Relaxed structures from a DFT study of the reaction O-H* + Si2Cl6 → O-Si(SiCl3)Cl2* + HCl (first ligand exchange; SiCl3 = trichlorosilyl) on AlN(10-10), with one OH on each top Al and one H on each top N

They can include metastable forms and reference structures, such as a clean host or a free molecule. Learned potentials proposed many of the starting structures, and made any amorphous part.

A slab (Al48Cl6H24N48O12Si2), relaxed in r2SCAN+rVV10 with the first 66 atoms held:
140
Lattice="10.556 0 0 -4.6852 8.7729 0 0 0 30" pbc="T T F"
H 3.759 1.331 6
H 6.495 2.793 6.001
H -1.322 4.256 6
H 1.415 5.717 6.001
H 4.154 7.18 6
H -3.665 8.642 6.001
O 1.744 0.235 6.521
O 4.482 1.697 6.521
O 7.219 3.159 6.521
O -0.599 4.622 6.521
O 2.139 6.083 6.521
O 4.877 7.546 6.521
H 8.129 1.276 7.295
H 0.311 2.738 7.295
H 3.049 4.2 7.295
H 5.787 5.662 7.295
H -2.032 7.125 7.295
H 0.706 8.587 7.295
Al 1.382 0.71 8.15
N 8.305 0.917 8.241
Al 4.12 2.172 8.15
N 0.487 2.38 8.241
Al 6.857 3.634 8.15
N 3.225 3.842 8.241
Al -0.961 5.096 8.15
N 5.963 5.304 8.241
Al 1.777 6.558 8.15
N -1.856 6.766 8.241
Al 4.515 8.021 8.15
N 0.882 8.228 8.241
Al 6.636 0.75 9.088
N 3.014 0.944 9.072
Al -1.182 2.212 9.088
N 5.751 2.406 9.072
Al 1.556 3.675 9.088
N 8.489 3.868 9.072
Al 4.293 5.137 9.088
N 0.671 5.33 9.072
Al -3.525 6.599 9.088
N 3.409 6.792 9.072
Al -0.787 8.061 9.088
N -4.409 8.254 9.072
Al 0 -0.001 10.861
N 6.924 0.212 10.868
Al 2.738 1.462 10.861
N -0.894 1.675 10.868
Al 5.475 2.924 10.861
N 1.844 3.137 10.868
Al -2.343 4.386 10.861
N 4.582 4.599 10.868
Al 0.395 5.848 10.861
N -3.237 6.061 10.868
Al 3.133 7.31 10.861
N -0.499 7.523 10.868
Al 5.278 0.001 11.768
N 1.645 0.212 11.762
Al 8.015 1.463 11.768
N 4.383 1.675 11.762
Al 0.197 2.925 11.768
N 7.121 3.137 11.762
Al 2.935 4.387 11.768
N -0.697 4.599 11.762
Al 5.673 5.849 11.768
N 2.041 6.061 11.762
Al -2.145 7.311 11.768
N 4.778 7.523 11.762
Al 1.368 0.729 13.554
N 8.296 0.944 13.554
Al 4.105 2.192 13.553
N 0.472 2.404 13.556
Al 6.845 3.658 13.552
N 3.209 3.865 13.553
Al -0.974 5.117 13.555
N 5.953 5.332 13.555
Al 1.763 6.58 13.552
N -1.868 6.791 13.564
Al 4.505 8.043 13.553
N 0.868 8.254 13.558
Al 6.651 0.735 14.444
N 5.756 2.406 14.449
Al 4.302 5.118 14.445
N 3.409 6.793 14.448
N 3.014 0.938 14.452
Al -1.171 2.194 14.46
Al 1.563 3.653 14.456
N -2.066 3.869 14.458
N 0.672 5.332 14.457
Al 7.04 6.578 14.468
Al -0.777 8.04 14.459
N -4.408 8.253 14.459
Al -0.005 0.023 16.245
N 6.933 0.212 16.231
Al 2.72 1.483 16.235
N 9.655 1.67 16.244
Al 5.463 2.959 16.228
N 1.833 3.133 16.235
Al -2.349 4.406 16.244
N 4.577 4.605 16.218
Al 0.392 5.855 16.244
Al 3.131 7.327 16.228
N 7.318 6.061 16.264
N -0.485 7.52 16.263
Al 5.291 0.016 17.096
N 1.666 0.177 17.083
N 4.398 1.659 17.05
N 7.133 3.116 17.085
N -0.673 4.563 17.08
N 2.06 6.044 17.086
N 4.793 7.504 17.082
Al 8.026 1.451 17.153
Al 0.211 2.887 17.181
Al 2.949 4.355 17.152
Al 5.662 5.822 17.169
Al -2.131 7.295 17.172
H 1.525 0.523 18.044
H 4.168 1.944 18.016
H 6.943 3.45 18.039
H -0.855 4.853 18.046
H 4.601 7.826 18.036
H 1.906 6.295 18.068
O 8.08 0.825 18.788
O 0.307 2.243 18.774
O 3.086 3.757 18.75
O 5.681 5.178 18.764
O -1.793 6.73 18.769
O 1.022 8.494 18.838
H 6.589 0.121 19.104
H 3.808 4.066 19.306
H 8.711 1.205 19.411
H 0.993 2.524 19.388
H 4.913 0.085 19.451
H 6.009 5.6 19.561
Cl 3.374 0.691 20.071
Si -1.893 6.497 20.34
Cl -2.124 4.398 20.461
Cl 1.366 5.427 20.633
Cl -3.637 7.202 21.173
Si 0.019 6.561 21.706
Cl 0.989 8.267 22.238
Cl -0.465 5.592 23.43

A slab (Al48Cl6H24N48O12Si2), relaxed in r2SCAN+rVV10 with the first 66 atoms held:
140
Lattice="10.556 0 0 -4.6852 8.7729 0 0 0 30" pbc="T T F"
H 3.759 1.331 6
H 6.495 2.793 6.001
H -1.322 4.256 6
H 1.415 5.717 6.001
H 4.154 7.18 6
H -3.665 8.642 6.001
O 1.744 0.235 6.521
O 4.482 1.697 6.521
O 7.219 3.159 6.521
O -0.599 4.622 6.521
O 2.139 6.083 6.521
O 4.877 7.546 6.521
H 8.129 1.276 7.295
H 0.311 2.738 7.295
H 3.048 4.2 7.295
H 5.787 5.662 7.295
H -2.032 7.125 7.295
H 0.706 8.587 7.295
Al 1.382 0.71 8.15
N 8.305 0.917 8.241
Al 4.12 2.172 8.15
N 0.487 2.38 8.241
Al 6.857 3.634 8.15
N 3.225 3.842 8.241
Al -0.961 5.096 8.15
N 5.963 5.304 8.241
Al 1.777 6.558 8.15
N -1.856 6.766 8.241
Al 4.515 8.02 8.15
N 0.882 8.228 8.241
Al 6.636 0.75 9.088
N 3.014 0.944 9.072
Al -1.182 2.212 9.088
N 5.751 2.406 9.072
Al 1.556 3.675 9.088
N 8.489 3.868 9.072
Al 4.293 5.137 9.088
N 0.671 5.33 9.072
Al -3.525 6.599 9.088
N 3.409 6.792 9.072
Al -0.787 8.061 9.088
N -4.409 8.254 9.072
N 6.924 0.212 10.868
Al 2.738 1.462 10.861
N -0.894 1.675 10.868
Al 5.475 2.924 10.861
N 1.844 3.137 10.868
Al -2.343 4.386 10.861
N 4.582 4.599 10.868
Al 0.395 5.848 10.861
N -3.237 6.061 10.868
Al 3.133 7.31 10.861
N -0.499 7.523 10.868
Al -4.685 8.772 10.861
Al 5.278 0 11.768
N 1.645 0.212 11.762
Al 8.015 1.463 11.768
N 4.383 1.674 11.762
Al 0.197 2.925 11.768
N 7.121 3.137 11.762
Al 2.935 4.387 11.768
N -0.697 4.599 11.762
Al 5.673 5.849 11.768
N 2.041 6.061 11.762
Al -2.145 7.311 11.768
N 4.778 7.523 11.762
Al 1.367 0.731 13.553
N 8.296 0.946 13.562
Al 4.105 2.193 13.55
N 0.471 2.404 13.561
Al 6.847 3.656 13.553
N 3.213 3.868 13.554
Al -0.976 5.116 13.553
N 5.955 5.332 13.555
Al 1.762 6.58 13.551
N -1.87 6.79 13.556
Al 4.502 8.044 13.553
N 0.867 8.252 13.553
Al 6.643 0.73 14.449
N 3.014 0.941 14.45
N 5.752 2.406 14.447
Al 4.308 5.119 14.449
N 3.41 6.791 14.448
Al -1.169 2.192 14.475
Al 1.566 3.656 14.453
N -2.064 3.865 14.46
N 0.671 5.329 14.452
Al -3.514 6.581 14.461
Al -0.778 8.039 14.456
N -4.41 8.258 14.46
Al -0.009 0.018 16.245
N 6.915 0.208 16.227
Al 2.729 1.481 16.228
Al 5.465 2.943 16.225
N 1.849 3.139 16.234
Al -2.352 4.408 16.239
N 4.591 4.603 16.232
Al 0.381 5.867 16.233
N -3.237 6.063 16.248
Al 3.12 7.332 16.226
N -0.506 7.519 16.241
N -0.893 1.678 16.285
N 1.663 0.19 17.086
N 4.401 1.646 17.07
N 7.132 3.113 17.08
Al 2.956 4.373 17.136
N -0.683 4.573 17.089
N 2.056 6.035 17.073
N 4.789 7.496 17.079
Al 7.999 1.432 17.163
Al 0.225 2.916 17.185
Al 5.684 5.827 17.167
Al -2.135 7.287 17.175
Al 0.597 8.743 17.163
H 1.488 0.522 18.042
H 4.203 1.992 18.016
H 6.924 3.461 18.024
H -0.876 4.925 18.035
H 1.854 6.375 18.021
H 4.583 7.833 18.026
O 8.045 0.766 18.76
O 0.635 2.494 18.834
O 3.185 3.787 18.751
O 5.871 5.261 18.798
O -1.964 6.712 18.8
O 0.766 8.163 18.789
H 1.506 2.872 19.059
H 3.866 4.19 19.301
H 6.579 5.662 19.317
H 1.505 8.555 19.272
H -1.281 7.111 19.351
H 8.527 1.18 19.478
Cl 8.593 3.385 20.586
Cl 5.736 8.604 20.678
Cl 2.842 1.302 20.814
Cl 0.957 4.973 20.85
Si -0.151 3.414 21.547
Si 0.953 1.309 21.579
Cl 1.129 0.774 23.54
Cl -0.585 3.844 23.497

A slab (Al48Cl5H23N48O12Si2), relaxed in r2SCAN+rVV10 with the first 66 atoms held:
138
Lattice="10.556 0 0 -4.6852 8.7729 0 0 0 30" pbc="T T F"
H 3.759 1.331 6
H 6.495 2.793 6.001
H -1.322 4.256 6
H 1.415 5.717 6.001
H 4.154 7.18 6
H -3.665 8.642 6.001
O 1.744 0.235 6.521
O 4.482 1.697 6.521
O 7.219 3.159 6.521
O -0.599 4.622 6.521
O 2.139 6.083 6.521
O 4.877 7.546 6.521
H 8.129 1.276 7.295
H 0.311 2.738 7.295
H 3.049 4.2 7.295
H 5.787 5.662 7.295
H -2.032 7.125 7.295
H 0.706 8.587 7.295
Al 1.382 0.71 8.15
N 8.305 0.917 8.241
Al 4.12 2.172 8.15
N 0.487 2.38 8.241
Al 6.857 3.634 8.15
N 3.225 3.842 8.241
Al -0.961 5.096 8.15
N 5.963 5.304 8.241
Al 1.777 6.558 8.15
N -1.856 6.766 8.241
Al 4.515 8.021 8.15
N 0.882 8.228 8.241
Al 6.636 0.75 9.088
N 3.014 0.944 9.072
Al -1.182 2.212 9.088
N 5.751 2.406 9.072
Al 1.556 3.675 9.088
N 8.489 3.868 9.072
Al 4.293 5.137 9.088
N 0.671 5.33 9.072
Al -3.525 6.599 9.088
N 3.409 6.792 9.072
Al -0.787 8.061 9.088
N -4.409 8.254 9.072
Al 0 -0.001 10.861
N 6.924 0.212 10.868
Al 2.738 1.462 10.861
N -0.894 1.675 10.868
Al 5.475 2.924 10.861
N 1.844 3.137 10.868
Al -2.343 4.386 10.861
N 4.582 4.599 10.868
Al 0.395 5.848 10.861
N -3.237 6.061 10.868
Al 3.133 7.31 10.861
N -0.499 7.523 10.868
Al 5.278 0.001 11.768
N 1.645 0.212 11.762
Al 8.015 1.463 11.768
N 4.383 1.675 11.762
Al 0.197 2.925 11.768
N 7.121 3.137 11.762
Al 2.935 4.387 11.768
N -0.697 4.599 11.762
Al 5.673 5.849 11.768
N 2.041 6.061 11.762
Al -2.145 7.311 11.768
N 4.778 7.523 11.762
Al 1.368 0.731 13.552
N 8.293 0.944 13.555
Al 4.107 2.194 13.551
N 0.473 2.405 13.557
Al 6.844 3.657 13.553
N 3.211 3.867 13.557
Al -0.975 5.119 13.553
N 5.953 5.331 13.558
Al 1.764 6.579 13.553
N -1.869 6.793 13.561
Al 4.501 8.042 13.551
N 0.87 8.253 13.557
N 3.015 0.942 14.45
N 5.754 2.405 14.45
Al 6.648 0.731 14.455
Al 9.382 2.195 14.455
Al 1.565 3.655 14.457
N -2.067 3.872 14.459
Al 4.305 5.118 14.455
N 0.671 5.33 14.455
Al 7.042 6.578 14.464
N 3.41 6.792 14.45
Al -0.773 8.042 14.457
N 6.147 8.252 14.453
Al 10.537 0.025 16.229
N 6.926 0.212 16.238
Al 2.729 1.487 16.228
N 9.653 1.678 16.238
Al 5.464 2.942 16.231
N 1.838 3.136 16.244
Al 8.202 4.405 16.243
N 4.585 4.599 16.235
Al 0.392 5.867 16.237
Al 3.123 7.33 16.232
N -0.496 7.521 16.249
N -3.235 6.065 16.266
N 1.653 0.196 17.067
N 4.4 1.644 17.071
N 7.133 3.113 17.085
N -0.683 4.582 17.092
N 2.062 6.031 17.078
Al -2.135 7.312 17.147
N 4.794 7.501 17.082
Al 8.022 1.438 17.166
Al 0.201 2.898 17.163
Al 2.951 4.358 17.163
Al 5.671 5.825 17.176
Al 0.609 8.751 17.169
H 1.463 0.551 18.012
H 4.191 1.988 18.017
H 6.928 3.447 18.034
H 1.867 6.369 18.029
H 4.582 7.855 18.024
H -0.831 4.882 18.06
O 8.203 0.855 18.789
O 0.312 2.295 18.78
O 3.168 3.748 18.766
O 5.789 5.204 18.788
O -1.876 6.918 18.826
O 0.872 8.202 18.794
H 8.91 1.248 19.315
H 3.88 4.151 19.277
H 1.607 8.621 19.264
H 0.979 2.637 19.382
H 6.217 5.67 19.511
Cl 2.949 0.809 20.334
Si -1.709 7.525 20.289
Cl 1.1 5.275 20.459
Cl -3.384 6.939 21.363
Si 0.156 6.772 21.495
Cl 1.503 8.239 21.935
Cl -0.457 5.977 23.272

A slab (Al48Cl5H23N48O12Si2), relaxed in r2SCAN+rVV10 with the first 66 atoms held:
138
Lattice="10.556 0 0 -4.6852 8.7729 0 0 0 30" pbc="T T F"
H 3.759 1.331 6
H 6.495 2.793 6.001
H -1.322 4.256 6
H 1.415 5.717 6.001
H 4.154 7.18 6
H -3.665 8.642 6.001
O 1.744 0.235 6.521
O 4.482 1.697 6.521
O 7.219 3.159 6.521
O -0.599 4.622 6.521
O 2.139 6.083 6.521
O 4.877 7.546 6.521
H 8.129 1.276 7.295
H 0.311 2.738 7.295
H 3.049 4.2 7.295
H 5.787 5.662 7.295
H -2.032 7.125 7.295
H 0.706 8.587 7.295
Al 1.382 0.71 8.15
N 8.305 0.917 8.241
Al 4.12 2.172 8.15
N 0.487 2.38 8.241
Al 6.857 3.634 8.15
N 3.225 3.842 8.241
Al -0.961 5.096 8.15
N 5.963 5.304 8.241
Al 1.777 6.558 8.15
N -1.856 6.766 8.241
Al 4.515 8.021 8.15
N 0.882 8.228 8.241
Al 6.636 0.75 9.088
N 3.014 0.944 9.072
Al -1.182 2.212 9.088
N 5.751 2.406 9.072
Al 1.556 3.675 9.088
N 8.489 3.868 9.072
Al 4.293 5.137 9.088
N 0.671 5.33 9.072
Al -3.525 6.599 9.088
N 3.409 6.792 9.072
Al -0.787 8.061 9.088
N -4.409 8.254 9.072
Al 0 -0.001 10.861
N 6.924 0.212 10.868
Al 2.738 1.462 10.861
N -0.894 1.675 10.868
Al 5.475 2.924 10.861
N 1.844 3.137 10.868
Al -2.343 4.386 10.861
N 4.582 4.599 10.868
Al 0.395 5.848 10.861
N -3.237 6.061 10.868
Al 3.133 7.31 10.861
N -0.499 7.523 10.868
Al 5.278 0.001 11.768
N 1.645 0.212 11.762
Al 8.015 1.463 11.768
N 4.383 1.675 11.762
Al 0.197 2.925 11.768
N 7.121 3.137 11.762
Al 2.935 4.387 11.768
N -0.697 4.599 11.762
Al 5.673 5.849 11.768
N 2.041 6.061 11.762
Al -2.145 7.311 11.768
N 4.778 7.523 11.762
Al 1.368 0.73 13.553
N 8.293 0.943 13.555
Al 4.106 2.193 13.552
N 0.473 2.404 13.556
Al 6.843 3.656 13.552
N 3.212 3.867 13.556
Al -0.975 5.118 13.552
N 5.953 5.332 13.559
Al 1.764 6.581 13.551
N -1.869 6.792 13.561
Al 4.503 8.042 13.552
N 0.869 8.254 13.557
N 0.671 5.33 14.449
N 3.41 6.793 14.449
Al 6.647 0.732 14.455
N 3.014 0.942 14.453
Al 9.383 2.193 14.455
N 5.753 2.405 14.45
Al 1.566 3.654 14.455
N 8.488 3.87 14.455
Al 4.304 5.119 14.454
Al -3.513 6.578 14.467
Al -0.775 8.042 14.459
N -4.407 8.251 14.456
Al 10.545 0.018 16.235
N 6.925 0.214 16.239
Al 2.729 1.484 16.233
N 9.658 1.67 16.238
Al 5.464 2.946 16.231
N 1.842 3.134 16.241
Al 8.2 4.403 16.237
N 4.583 4.601 16.235
Al 0.388 5.869 16.228
Al 3.123 7.334 16.228
N -3.233 6.065 16.27
N -0.498 7.523 16.251
N 1.661 0.187 17.087
N 4.398 1.652 17.073
N 7.135 3.11 17.082
N -0.679 4.567 17.067
N 2.054 6.042 17.066
N 4.793 7.498 17.083
Al 8.025 1.437 17.166
Al 0.207 2.89 17.156
Al 2.942 4.37 17.155
Al 5.671 5.823 17.178
Al -2.127 7.304 17.166
Al 0.608 8.757 17.167
H 1.464 0.55 18.029
H 4.206 1.978 18.028
H 6.927 3.444 18.031
H -0.813 4.851 18.04
H 1.863 6.355 18.025
H 4.581 7.85 18.024
O 8.202 0.848 18.787
O 0.346 2.28 18.771
O 3.114 3.847 18.789
O 5.778 5.196 18.785
O -1.849 6.863 18.826
O 0.84 8.244 18.807
H 8.892 1.25 19.327
H 3.851 4.226 19.282
H 1.614 8.606 19.261
H 0.961 2.703 19.378
H 6.32 5.55 19.496
Cl 0.379 5.373 20.28
Si -1.237 6.655 20.277
Cl 3.349 1.459 20.536
Cl -2.694 5.669 21.376
Si -0.673 8.563 21.516
Cl 1.32 8.739 21.914
Cl -1.627 8.504 23.32

A slab (Al48Cl5H23N48O12Si2), relaxed in r2SCAN+rVV10 with the first 66 atoms held:
138
Lattice="10.556 0 0 -4.6852 8.7729 0 0 0 30" pbc="T T F"
H 3.759 1.331 6
H 6.495 2.793 6.001
H -1.322 4.256 6
H 1.415 5.717 6.001
H 4.154 7.18 6
H -3.665 8.642 6.001
O 1.744 0.235 6.521
O 4.482 1.697 6.521
O 7.219 3.159 6.521
O -0.599 4.622 6.521
O 2.139 6.083 6.521
O 4.877 7.546 6.521
H 8.129 1.276 7.295
H 0.311 2.738 7.295
H 3.049 4.2 7.295
H 5.787 5.662 7.295
H -2.032 7.125 7.295
H 0.706 8.587 7.295
Al 1.382 0.71 8.15
N 8.305 0.917 8.241
Al 4.12 2.172 8.15
N 0.487 2.38 8.241
Al 6.857 3.634 8.15
N 3.225 3.842 8.241
Al -0.961 5.096 8.15
N 5.963 5.304 8.241
Al 1.777 6.558 8.15
N -1.856 6.766 8.241
Al 4.515 8.021 8.15
N 0.882 8.228 8.241
Al 6.636 0.75 9.088
N 3.014 0.944 9.072
Al -1.182 2.212 9.088
N 5.751 2.406 9.072
Al 1.556 3.675 9.088
N 8.489 3.868 9.072
Al 4.293 5.137 9.088
N 0.671 5.33 9.072
Al -3.525 6.599 9.088
N 3.409 6.792 9.072
Al -0.787 8.061 9.088
N -4.409 8.254 9.072
Al 0 -0.001 10.861
N 6.924 0.212 10.868
Al 2.738 1.462 10.861
N -0.894 1.675 10.868
Al 5.475 2.924 10.861
N 1.844 3.137 10.868
Al -2.343 4.386 10.861
N 4.582 4.599 10.868
Al 0.395 5.848 10.861
N -3.237 6.061 10.868
Al 3.133 7.31 10.861
N -0.499 7.523 10.868
Al 5.278 0.001 11.768
N 1.645 0.212 11.762
Al 8.015 1.463 11.768
N 4.383 1.675 11.762
Al 0.197 2.925 11.768
N 7.121 3.137 11.762
Al 2.935 4.387 11.768
N -0.697 4.599 11.762
Al 5.673 5.849 11.768
N 2.041 6.061 11.762
Al -2.145 7.311 11.768
N 4.778 7.523 11.762
Al 1.368 0.731 13.553
N 8.294 0.944 13.554
Al 4.106 2.194 13.552
N 0.473 2.405 13.556
Al 6.843 3.657 13.553
N 3.213 3.868 13.557
Al -0.975 5.118 13.552
N 5.951 5.331 13.561
Al 1.765 6.58 13.552
N -1.87 6.792 13.56
Al 4.502 8.042 13.552
N 0.871 8.254 13.556
N 0.671 5.33 14.45
Al 6.649 0.732 14.454
N 3.014 0.943 14.452
Al 9.382 2.194 14.455
N 5.752 2.406 14.453
Al 1.566 3.656 14.455
N -2.068 3.871 14.457
Al 4.303 5.117 14.461
Al -3.514 6.579 14.466
N 3.411 6.791 14.452
Al -0.775 8.042 14.453
N -4.408 8.252 14.456
Al 10.541 0.022 16.234
N 6.928 0.214 16.235
Al 2.728 1.488 16.231
N 9.656 1.674 16.238
Al 5.463 2.944 16.235
N 1.84 3.136 16.238
Al 8.2 4.407 16.24
N 4.58 4.599 16.247
Al 0.391 5.868 16.23
Al 3.124 7.33 16.233
N -0.496 7.523 16.239
N -3.235 6.067 16.269
N 1.657 0.194 17.081
N 4.398 1.646 17.079
N 7.134 3.112 17.084
N -0.682 4.578 17.075
N 2.058 6.033 17.077
N 4.794 7.5 17.086
Al 8.024 1.439 17.166
Al 0.204 2.898 17.154
Al 2.94 4.359 17.172
Al 5.673 5.824 17.185
Al -2.127 7.311 17.15
Al 0.61 8.752 17.154
H 1.457 0.547 18.026
H 4.202 1.987 18.029
H 6.928 3.448 18.033
H -0.817 4.862 18.049
H 1.853 6.372 18.025
H 4.582 7.855 18.027
O 8.202 0.854 18.789
O 0.341 2.321 18.776
O 3.082 3.751 18.785
O 5.795 5.201 18.792
O -1.84 6.908 18.813
O 0.861 8.179 18.769
H 8.891 1.259 19.328
H 1.023 2.706 19.338
H 1.592 8.589 19.251
H 3.769 4.119 19.35
H 6.307 5.591 19.506
Si -1.257 6.871 20.289
Cl 0.343 5.591 20.475
Cl 5.004 1.556 20.933
Cl 1.8 0.978 21.345
Cl -2.746 5.986 21.448
Si 3.654 0.115 21.476
Cl -0.63 8.402 23.413

A slab (Al48Cl5H23N48O12Si2), relaxed in r2SCAN+rVV10 with the first 66 atoms held:
138
Lattice="10.556 0 0 -4.6852 8.7729 0 0 0 30" pbc="T T F"
H 3.759 1.331 6
H 6.495 2.793 6.001
H -1.322 4.256 6
H 1.415 5.717 6.001
H 4.154 7.18 6
H -3.665 8.642 6.001
O 1.744 0.235 6.521
O 4.482 1.697 6.521
O 7.219 3.159 6.521
O -0.599 4.622 6.521
O 2.139 6.083 6.521
O 4.877 7.546 6.521
H 8.129 1.276 7.295
H 0.311 2.738 7.295
H 3.048 4.2 7.295
H 5.787 5.662 7.295
H -2.032 7.125 7.295
H 0.706 8.587 7.295
Al 1.382 0.71 8.15
N 8.305 0.917 8.241
Al 4.12 2.172 8.15
N 0.487 2.38 8.241
Al 6.857 3.634 8.15
N 3.225 3.842 8.241
Al -0.961 5.096 8.15
N 5.963 5.304 8.241
Al 1.777 6.558 8.15
N -1.856 6.766 8.241
Al 4.515 8.02 8.15
N 0.882 8.228 8.241
Al 6.636 0.75 9.088
N 3.014 0.944 9.072
Al -1.182 2.212 9.088
N 5.751 2.406 9.072
Al 1.556 3.675 9.088
N 8.489 3.868 9.072
Al 4.293 5.137 9.088
N 0.671 5.33 9.072
Al -3.525 6.599 9.088
N 3.409 6.792 9.072
Al -0.787 8.061 9.088
N -4.409 8.254 9.072
N 6.924 0.212 10.868
Al 2.738 1.462 10.861
N -0.894 1.675 10.868
Al 5.475 2.924 10.861
N 1.844 3.137 10.868
Al -2.343 4.386 10.861
N 4.582 4.599 10.868
Al 0.395 5.848 10.861
N -3.237 6.061 10.868
Al 3.133 7.31 10.861
N -0.499 7.523 10.868
Al -4.685 8.772 10.861
Al 5.278 0 11.768
N 1.645 0.212 11.762
Al 8.015 1.463 11.768
N 4.383 1.674 11.762
Al 0.197 2.925 11.768
N 7.121 3.137 11.762
Al 2.935 4.387 11.768
N -0.697 4.599 11.762
Al 5.673 5.849 11.768
N 2.041 6.061 11.762
Al -2.145 7.311 11.768
N 4.778 7.523 11.762
Al 1.368 0.73 13.552
N 8.293 0.944 13.554
Al 4.107 2.194 13.551
N 0.473 2.405 13.556
Al 6.844 3.656 13.553
N 3.211 3.867 13.556
Al -0.974 5.119 13.554
N 5.953 5.331 13.558
Al 1.764 6.579 13.553
N -1.869 6.792 13.561
Al 4.501 8.042 13.551
N 0.87 8.253 13.556
N 3.015 0.942 14.45
N 5.754 2.405 14.449
Al 6.648 0.731 14.455
Al 9.382 2.195 14.455
Al 1.565 3.654 14.457
N -2.067 3.872 14.459
Al 4.305 5.117 14.454
N 0.671 5.329 14.455
Al 7.042 6.578 14.464
N 3.41 6.792 14.45
Al -0.773 8.042 14.457
N 6.147 8.252 14.453
Al 10.537 0.025 16.229
N 6.926 0.211 16.238
Al 2.73 1.486 16.228
N 9.654 1.678 16.237
Al 5.465 2.942 16.231
N 1.838 3.136 16.244
Al 8.202 4.405 16.242
N 4.585 4.599 16.234
Al 0.392 5.867 16.237
Al 3.124 7.329 16.232
N -0.496 7.521 16.249
N -3.234 6.064 16.265
N 1.653 0.195 17.067
N 4.4 1.643 17.071
N 7.133 3.112 17.084
N -0.683 4.581 17.091
N 2.063 6.031 17.078
Al -2.134 7.311 17.146
N 4.795 7.5 17.082
Al 8.022 1.438 17.166
Al 0.202 2.897 17.163
Al 2.951 4.358 17.162
Al 5.671 5.824 17.176
Al 0.61 8.751 17.169
H 1.463 0.551 18.012
H 4.192 1.986 18.017
H 6.929 3.446 18.033
H 1.868 6.368 18.029
H 4.582 7.853 18.024
H -0.83 4.881 18.059
O 8.203 0.854 18.788
O 0.314 2.295 18.78
O 3.168 3.746 18.765
O 5.788 5.201 18.787
O -1.876 6.915 18.825
O 0.874 8.203 18.795
H 8.909 1.246 19.316
H 3.881 4.15 19.275
H 1.61 8.622 19.262
H 0.983 2.637 19.379
H 6.216 5.666 19.512
Cl 2.947 0.806 20.333
Si -1.71 7.522 20.289
Cl 1.107 5.281 20.454
Cl -3.387 6.935 21.361
Si 0.156 6.77 21.494
Cl 1.494 8.242 21.94
Cl -0.457 5.963 23.266

A slab (Al48Cl5H23N48O12Si2), relaxed in r2SCAN+rVV10 with the first 66 atoms held:
138
Lattice="10.556 0 0 -4.6852 8.7729 0 0 0 30" pbc="T T F"
H 3.759 1.331 6
H 6.495 2.793 6.001
H -1.322 4.256 6
H 1.415 5.717 6.001
H 4.154 7.18 6
H -3.665 8.642 6.001
O 1.744 0.235 6.521
O 4.482 1.697 6.521
O 7.219 3.159 6.521
O -0.599 4.622 6.521
O 2.139 6.083 6.521
O 4.877 7.546 6.521
H 8.129 1.276 7.295
H 0.311 2.738 7.295
H 3.048 4.2 7.295
H 5.787 5.662 7.295
H -2.032 7.125 7.295
H 0.706 8.587 7.295
Al 1.382 0.71 8.15
N 8.305 0.917 8.241
Al 4.12 2.172 8.15
N 0.487 2.38 8.241
Al 6.857 3.634 8.15
N 3.225 3.842 8.241
Al -0.961 5.096 8.15
N 5.963 5.304 8.241
Al 1.777 6.558 8.15
N -1.856 6.766 8.241
Al 4.515 8.02 8.15
N 0.882 8.228 8.241
Al 6.636 0.75 9.088
N 3.014 0.944 9.072
Al -1.182 2.212 9.088
N 5.751 2.406 9.072
Al 1.556 3.675 9.088
N 8.489 3.868 9.072
Al 4.293 5.137 9.088
N 0.671 5.33 9.072
Al -3.525 6.599 9.088
N 3.409 6.792 9.072
Al -0.787 8.061 9.088
N -4.409 8.254 9.072
N 6.924 0.212 10.868
Al 2.738 1.462 10.861
N -0.894 1.675 10.868
Al 5.475 2.924 10.861
N 1.844 3.137 10.868
Al -2.343 4.386 10.861
N 4.582 4.599 10.868
Al 0.395 5.848 10.861
N -3.237 6.061 10.868
Al 3.133 7.31 10.861
N -0.499 7.523 10.868
Al -4.685 8.772 10.861
Al 5.278 0 11.768
N 1.645 0.212 11.762
Al 8.015 1.463 11.768
N 4.383 1.674 11.762
Al 0.197 2.925 11.768
N 7.121 3.137 11.762
Al 2.935 4.387 11.768
N -0.697 4.599 11.762
Al 5.673 5.849 11.768
N 2.041 6.061 11.762
Al -2.145 7.311 11.768
N 4.778 7.523 11.762
Al 1.368 0.73 13.552
N 8.295 0.944 13.554
Al 4.107 2.193 13.552
N 0.473 2.405 13.556
Al 6.843 3.656 13.553
N 3.212 3.867 13.554
Al -0.975 5.118 13.554
N 5.951 5.33 13.558
Al 1.764 6.58 13.552
N -1.87 6.791 13.561
Al 4.501 8.042 13.552
N 0.871 8.254 13.556
Al 6.649 0.733 14.454
N 3.015 0.94 14.45
Al -1.172 2.194 14.457
N 5.753 2.406 14.452
Al 1.566 3.655 14.454
N 8.488 3.87 14.458
Al 4.303 5.116 14.456
N 0.671 5.33 14.453
Al 7.04 6.576 14.465
N 3.41 6.791 14.451
Al -0.773 8.041 14.456
N 6.148 8.251 14.454
Al 10.541 0.022 16.232
N 6.929 0.217 16.234
Al 2.728 1.485 16.229
N 9.659 1.676 16.241
Al 5.464 2.943 16.234
N 1.843 3.136 16.235
Al 8.202 4.403 16.241
N 4.58 4.596 16.237
Al 0.392 5.867 16.235
Al 3.12 7.331 16.231
N -0.495 7.521 16.247
N 7.314 6.06 16.267
N 1.658 0.19 17.078
N 4.397 1.646 17.074
N 7.133 3.114 17.091
N -0.677 4.571 17.077
N 2.06 6.033 17.081
Al -2.132 7.306 17.145
N 4.79 7.504 17.08
Al 8.025 1.44 17.167
Al 0.213 2.893 17.161
Al 2.945 4.357 17.168
Al 5.66 5.827 17.175
Al 0.611 8.755 17.166
H 1.461 0.547 18.022
H 4.194 1.989 18.021
H 6.948 3.441 18.047
H -0.842 4.847 18.048
H 1.867 6.381 18.029
H 4.578 7.855 18.022
O 8.221 0.859 18.79
O 0.405 2.31 18.779
O 3.115 3.745 18.78
O 5.718 5.218 18.795
O -1.842 6.871 18.794
O 0.904 8.23 18.784
H 1.666 8.632 19.223
H 8.905 1.265 19.334
H 1.08 2.726 19.328
H 3.831 4.138 19.294
H 5.995 5.722 19.564
Si -1.784 6.501 20.328
Cl -1.846 4.44 20.503
Cl 1.749 6.077 20.949
Cl -3.46 7.254 21.267
Si 0.088 7.078 21.607
Cl 5.135 0.298 21.812
Cl -0.339 6.352 23.471
